DFT (r2SCAN) gives the (101) surface of SrLa2Sc2O7 (I4/mmm) (another cut) a surface energy of 1.04 J/m².
r2SCAN+rVV10 gives the (1 0 1) surface of KBa$_{8}$Ag$_{7}$Te$_{8}$F$_{8}$ (I$\bar{4}$m2, tetragonal) a surface energy of 0.52 J/m².